First-principles data

formula & system & method & remark & orders of magnitude in uptake-rate ratio, oxidized Cu over SiOCH, at 250 °C & orders of magnitude in uptake-rate ratio, oxidized Cu over SiOCH, at 350 °C \\
\hline
native copper oxide, modeled as Cu$_2$O(100) with 5.6 bridging OH groups per nm², versus SiOCH, modeled as methylated amorphous SiO$_2$ with 2.8 Si-CH$_3$ and 1.4 OH groups per nm² & initial uptake of bis(ethylcyclopentadienyl)ruthenium with no inhibitor, precursor at 10 Pa & transition-state theory on rev-vdW-DF2//r2SCAN+rVV10 (no better than guessing on published processes) & this method missed its lab check on sticking probabilities; first steps on ideal surfaces, not a film's selectivity; one patch of a glass that a learned potential made; the slab may have a lower form; this approach missed its lab check on selectivity; uptake on SiOCH may be too high; uptake on oxidised Cu may be too high & 7.1 & 5.4 \\